Computed values

PBEsol predicts that Bi substituting for Ti (site 2 of 2) in BaSrTi2O6 [R3m] (1 in 8) has a unit-cell parameter a of 5.657 Å, a c-axis lattice parameter of 13.90 Å, an average bond length at the dopant site (6 nearest neighbors) of 2.143 Å and an atomic volume change ΔΩ/Ω$_0$ of 4.829 %.